Simulation summary

## Ti2MoCu (space group Fm-3m)
EAM (force field) results
longitudinal sound velocity v_l (polycrystalline): 5.346 km s⁻¹
polycrystalline transverse sound velocity: 2.712 km s⁻¹
θ_D from elastic constants: 359.6 K